First-principles data

Measurements on unstrained HfO2 (phase not stated) find a band gap of 5.68 eV.
Q: What does HSE06@PBE give for ferroelectric orthorhombic HfO2 (ε_biax = -2.4% in the (001) plane)?
A: The computed electronic band gap is 6.18 eV.

Q: What does PBE+U give for KCo3F7 [C2/c, No. 15]?
A: The net spin moment is 0.82 μB per atom.